According to optB88-vdW//rev-vdW-DF2, the reaction Mo((CH3)3CN)2Cl2(g) + 2 HCHO(g) → Mo(s) + 3/2 CH3C(CH2)CH3(g) + 2 HCN(g) + 2 CO(g) + 3 H2(g) + 2 HCl(g) (remark: this method missed its lab check, putting depositions too far uphill) has a reaction energy from total electronic energies of 6.86 eV, a ΔG at 200 °C with each gas at 1 bar of 0.75 eV, a ΔG at 300 °C with each gas at 1 bar of -0.31 eV and a ΔG at 400 °C with each gas at 1 bar of -1.38 eV. According to r²SCAN+rVV10//rev-vdW-DF2, the reaction RuF5(g) + 5/2 H2(g) → Ru(s) + 5 HF(g) (remark: this method missed its lab check, putting depositions too far uphill) has a reaction energy from total electronic energies of -4.05 eV, a ΔG at 200 °C with each gas at 1 bar of -4.72 eV, a ΔG at 300 °C with each gas at 1 bar of -4.93 eV and a ΔG at 400 °C with each gas at 1 bar of -5.13 eV.